monoclinic zirconia, point defect Pd_i
functional: r²SCAN with HSE06 band edges
remark: a lower state may be missing; less sure for a partly filled d or f shell; an unsure finite-size correction; a charge may not be stable; the host's gap may be too narrow
trap level E_t − E_v (2+/3+): 0.54 eV
trap depth E_c − E_t (2+/3+): 4.67 eV

zinc-blende GeSi (F-43m), Na on Ge's site
functional: DD-RSH-CAM
remark: not converged with the cell's size
trap level E_t − E_v (2−/−): 0.71 eV
trap depth E_c − E_t (2−/−): 0.30 eV

AsGeSe (Pnna, #52), point defect Si_i
functional: DD-RSH-CAM
remark: a lower state may be missing; the guest may have taken a host atom's site; this method missed its lab check
trap level E_t − E_v (0/+): 1.17 eV
trap depth E_c − E_t (0/+): 1.31 eV

2H-tungsten diselenide (P6_3/mmc, #194), point defect Hf_W
functional: G₀W₀@r²SCAN + r²SCAN+rVV10 relaxation energies
remark: spin-orbit coupling matters here, and is left out; less sure for a partly filled d or f shell; a lower state may be missing; not converged with the cell's size; not checked against measurements
trap level E_t − E_v (−/0): 0.32 eV

ferroelectric lithium niobate (R3c, #161), point defect B_Li
functional: HSE06
remark: the host's gap is unsure
trap level E_t − E_v (+/2+): 4.29 eV
trap depth E_c − E_t (+/2+): 0.94 eV

monoclinic hafnium oxide (P2_1/c, #14), point defect H_i, net spin 1 μB at charge 0 and 0 μB at charge -1
functional: r2SCAN
remark: one charge is never the lowest (negative U); this method missed its lab check
trap level E_t − E_v (−/0): 1.99 eV
trap depth E_c − E_t (−/0): 2.60 eV

carbon (C) (Fd-3m, #227), point defect Co_C, in its lowest form at each charge
functional: DD-r²SCAN
trap level E_t − E_v (−/0): 3.42 eV
linear pressure coefficient of ε(0/-1) − E_VBM: 6 meV/GPa
pressure coefficient of the (0/-1) transition level relative to the conduction band, as depth below the CBM: 0 meV/GPa

cubic indium oxide, point defect Fe_i
functional: r²SCAN with HSE06 band edges
remark: a lower state may be missing; less sure for a partly filled d or f shell; an unsure finite-size correction; the host's gap may be too narrow
trap level E_t − E_v (2+/3+): 1.51 eV
trap depth E_c − E_t (2+/3+): 1.09 eV

an extra Cu atom in silicon-rich hydrogenated amorphous silicon nitride (SiN:H) with 13% H, mean over cells' lowest sites
functional: r²SCAN+rVV10 on r²SCAN geometries
remark: not checked against measurements; the glass is a bond-switching model; the guest binds to a flaw of the glass in some cells
trap level E_t − E_v (−/+): 1.34 eV

chromium adatom on a free-standing trigonal-prismatic (2H) MoTe2 monolayer
functional: r²SCAN+rVV10
remark: the carrier is lower when delocalised; the same atoms are lower as another defect; such values missed their lab check
trap level E_t − E_v (−/0): 1.58 eV
trap depth E_c − E_t (−/0): -0.41 eV
charge-state transition energy E(0/-1) on the absolute vacuum scale: -3.49 eV

h-BN (P63/mmc), Ru on B's site
functional: HSE06
remark: less sure for a partly filled d or f shell; the host's gap may be too narrow
trap level E_t − E_v (0/+): 1.92 eV
trap depth E_c − E_t (0/+): 3.59 eV
trap level E_t − E_v (−/0): 3.38 eV
trap depth E_c − E_t (−/0): 2.13 eV
trap level E_t − E_v (2−/−): 5.18 eV
trap depth E_c − E_t (2−/−): 0.34 eV

vacancy of Se beside a vacancy of Se across the layer in free-standing monolayer SnSe (puckered)
functional: HSE06
remark: one charge is never the lowest in HSE06 (negative U); an unsure charge correction; such values missed their lab check
trap level E_t − E_v (+/2+): 0.45 eV
trap depth E_c − E_t (+/2+): 1.15 eV
charge-state transition energy E(+2/+1) on the absolute vacuum scale: -4.33 eV

indium antimonide (InSb), point defect N_i
functional: HSE06
remark: an unsure finite-size correction; a lower state may be missing; spin-orbit coupling matters here, and is left out; this method missed its lab check
trap level E_t − E_v (0/+): 0.16 eV
trap depth E_c − E_t (0/+): 0.20 eV

gallium antimonide (GaSb), point defect P_Ga
functional: r²SCAN+rVV10 with HSE06 band edges
remark: an unsure finite-size correction; spin-orbit coupling matters here, and is left out
trap level E_t − E_v (0/+): 0.51 eV
trap depth E_c − E_t (0/+): 0.37 eV

K adsorbed on free-standing monolayer 1T-PtS2
functional: HSE06
remark: such values missed their lab check
trap level E_t − E_v (0/+): 2.02 eV
trap depth E_c − E_t (0/+): 0.67 eV
charge-state transition energy E(+1/0) on the absolute vacuum scale: -5.00 eV
trap level E_t − E_v (−/0): 2.74 eV
trap depth E_c − E_t (−/0): -0.05 eV
charge-state transition energy E(0/-1) on the absolute vacuum scale: -4.28 eV

molybdenite (molybdenum disulfide) (P6_3/mmc, #194), point defect K_Mo
functional: G₀W₀@r²SCAN + r²SCAN+rVV10 relaxation energies
remark: not converged with the cell's size; not checked against measurements
trap level E_t − E_v (−/0): 0.33 eV

diamond cubic Si (Fd-3m), Ag on Si's site, net spin 1 μB at charge 0 and 2 μB at charge -1
functional: DD-r²SCAN
remark: the spin is unsure
trap level E_t − E_v (−/0): 0.66 eV
trap depth E_c − E_t (−/0): 0.49 eV
expt.: Si (Fd-3m): defect level above the valence band 0.34 eV (for Ag, 300 K, acceptor), defect level below the conduction band 0.54 eV (single crystal, for Ag, acceptor)

vacancy of N in free-standing monolayer ZrNCl (β)
functional: r²SCAN+rVV10
remark: a shallow level, mostly set by the cell's size; depends on the cell's size; such values missed their lab check
trap level E_t − E_v (0/+): 1.87 eV
trap depth E_c − E_t (0/+): 0.32 eV
charge-state transition energy E(+1/0) on the absolute vacuum scale: -5.07 eV

germanium (Ge), point defect Hg_Ge, net spin 1 μB at charge -1 and 0 μB at charge -2
functional: r2SCAN
remark: depends on the cell's size; this method missed its lab check
trap level E_t − E_v (2−/−): 0.26 eV
trap depth E_c − E_t (2−/−): 0.19 eV
expt.: Ge (Fd-3m): defect level above the valence band 0.23 eV (for Hg, double acceptor, second level)

α-alumina (R-3c, #167), point defect Zr_Al
functional: HSE06
remark: less sure for a partly filled d or f shell; the host's gap may be too narrow; this method missed its lab check
trap level E_t − E_v (0/+): 6.12 eV
trap depth E_c − E_t (0/+): 1.99 eV
trap level E_t − E_v (−/0): 7.33 eV
trap depth E_c − E_t (−/0): 0.78 eV

magnesium aluminate spinel (Fd-3m, #227), point defect B_O
functional: HSE06
remark: the host's gap may be too narrow
trap level E_t − E_v (2+/3+): 3.84 eV
trap depth E_c − E_t (2+/3+): 3.34 eV
trap level E_t − E_v (−/0): 5.33 eV
trap depth E_c − E_t (−/0): 1.85 eV
trap level E_t − E_v (2−/−): 6.12 eV
trap depth E_c − E_t (2−/−): 1.06 eV

silicon carbodiimide nitride (Si2CN4) (Aea2, #41), point defect B_N, on the 8b site with 1 C neighbours at a mean 1.21 Å
functional: DD-RSH-CAM
remark: the carriers may be the host's own; a charge may not be stable
trap level E_t − E_v (2−/−): 5.83 eV
trap depth E_c − E_t (2−/−): 1.63 eV

indium phosphide (InP), point defect Al_i
functional: DD-RSH-CAM + a hydrogenic model with r²SCAN's band mass
remark: a lower state may be missing; this method missed its lab check
trap level E_t − E_v (0/+): 1.45 eV
trap depth E_c − E_t (0/+): 0.00 eV

O interstitial in amorphous InGaZnO4 (cooling rate 3 K/ps), at a site where it rests at charge 0 as a peroxide ion, with O bonded to Zn at 2.05 Å, In at 2.24 Å, In at 2.26 Å, and O bonded to In at 2.13 Å, In at 2.17 Å
functional: r2SCAN
remark: a learned potential made the glass; not checked against measurements, and a related check on crystals missed; one site in one model; includes a lasting rearrangement of the glass
trap level E_t − E_v (2−/0): 0.74 eV

cubic BAs, Cu on the B site
functional: r²SCAN with HSE06 band edges + a polaron self-interaction correction
remark: less sure for a partly filled d or f shell; may be too deep; this method missed its lab check
trap level E_t − E_v (2−/−): 1.42 eV
trap depth E_c − E_t (2−/−): 0.41 eV

zeta-niobium pentoxide, point defect Ru_Nb
functional: HSE06
remark: less sure for a partly filled d or f shell; a charge may not be stable; the host's gap is unsure
trap level E_t − E_v (2+/3+): 0.65 eV
trap depth E_c − E_t (2+/3+): 3.52 eV
trap level E_t − E_v (+/2+): 0.85 eV
trap depth E_c − E_t (+/2+): 3.32 eV

β-silicon nitride (P6_3/m, #176), point defect Au_Si
functional: G₀W₀@r²SCAN + r²SCAN relaxation energies
remark: spin-orbit coupling matters here, and is left out; less sure for a partly filled d or f shell; an unsure finite-size correction; the host's gap may be too narrow; not converged with the cell's size; not checked against measurements
trap level E_t − E_v (3−/2−): 3.61 eV

a vacancy of Se beside a vacancy of Se across the layer in free-standing monolayer 1T-ZrSe2
functional: HSE06
remark: a shallow level, mostly set by the cell's size; depends on the cell's size; the same atoms are lower as another defect; such values missed their lab check
trap level E_t − E_v (0/+): 1.02 eV
trap depth E_c − E_t (0/+): 0.18 eV
charge-state transition energy E(+1/0) on the absolute vacuum scale: -5.16 eV

beta-silicon carbide, point defect W_i
functional: G₀W₀@r²SCAN + r²SCAN relaxation energies
remark: a lower state may be missing; spin-orbit coupling matters here, and is left out; less sure for a partly filled d or f shell; not converged with the cell's size; not checked against measurements
trap level E_t − E_v (0/+): 2.08 eV

gallium nitride (GaN), Li_Ga-H_i, net spin 2 μB at charge +1 and 1 μB at charge 0
functional: HISS
remark: this method missed its lab check
trap level E_t − E_v (0/+): 0.46 eV
trap depth E_c − E_t (0/+): 3.60 eV

interstitial sulfur embedded within a suspended 2H-phase WS2 monolayer subjected to 2% equibiaxial tension
functional: r²SCAN+rVV10
remark: the carrier is lower when delocalised; the same atoms are lower as another defect; one charge is never the lowest in HSE06 (negative U); such values missed their lab check
trap level E_t − E_v (−/0): 1.98 eV
trap depth E_c − E_t (−/0): -0.51 eV
charge-state transition energy E(0/-1) on the absolute vacuum scale: -3.83 eV

α-quartz silica (P3_221, #154), S_O-V_O, net spin 1 μB at charge -1 and 0 μB at charge -2, in a metastable form at charge -1
functional: HISS
remark: the same atoms are lower as another defect; it has rearranged away from the named sites; this method missed its lab check
trap level E_t − E_v (2−/−): 7.83 eV
trap depth E_c − E_t (2−/−): 1.14 eV